DFT results

Crystal; Space group; System; Functional; Remark; Result
Ca4Ti4O11; P1; -; r2SCAN+U; -; magnetic moment per atom 0.00 Bohr magnetons per atom
Ca3Cr3(PO4)4; P-1; (100) surface, ending in Ca over O; r2SCAN+U; -; local moment on the chromium atoms nearest the surface 3.05 μ_B
Ca2Sb (calcium antimonide); #139; Sn dopant on a Sb site (Sn_{Sb}), at the defect's most favorable μ limit; r2SCAN+rVV10 with HSE06 band edges; further charges may be stable; energy of formation for net charge -1 with the electron chemical potential at the VBM 0.76 eV
Cd3ZnS4; P-43m; Li on Cd's site, in the growth that favours it most; r2SCAN with HSE06 band edges; -; defect formation energy with EF halfway between the VBM and CBM 0.34 eV
SrRu1.5As0.5O6; #162; random substitutional alloy; r²SCAN; -; "average Ru–O bond length 1.94 Å; average As–O bond length 1.85 Å"
Al2Cu2Se3S(001); #5; top layer Se, then Al and, on the other side, top layer Cu, then Se; r²SCAN; -; "surface energy γ̄ (mean of top and bottom surfaces) 0.51 J m⁻²; mean direction-averaged surface stress (tensile positive) 0.0 N/m"
ferroelectric orthorhombic HfO2; -; Sr dopant on a Hf site paired with an Y dopant on a Hf site (Sr_{Hf}–Y_{Hf}); HSE; -; "metastable (-/2-) double acceptor level above the valence band 1.60 eV; metastable (-/2-) double acceptor level below the conduction band 4.49 eV; metastable (2-/3-) triple acceptor level above the valence band 1.27 eV; metastable (2-/3-) triple acceptor level below the conduction band 4.82 eV"
ZnCa2AsN(10-1); #11; top layer As, then CaZn, from the bulk band edges; HSE; -; conduction band minimum below the vacuum level 2.30 eV
BN; #216; vacant N site paired with H at an interstitial site (Va_{N}–H_{i}); HSE; "the atom fills the vacancy; v_N–H_i can rearrange into a lower defect; shallow levels aren't counted"; max. stable charge state 2 e
normal spinel TiMg2O4(111); -; top layer a half-occupied layer of Mg, then 4 O, from the bulk band edges; r²SCAN; -; conduction band minimum below the vacuum level 0.17 eV
La3CuN3 (lanthanum copper nitride); #123; (100) surface plane, top layer a half-occupied layer of La2N, then LaCuN2; r²SCAN; -; work function Φ 1.95 eV
BaSrTa2O7 (barium strontium tantalum oxide); #71; (011) surface plane, top layer a half-occupied layer of Sr, then 2 O, from the bulk band edges; r²SCAN; -; ionization energy 6.04 eV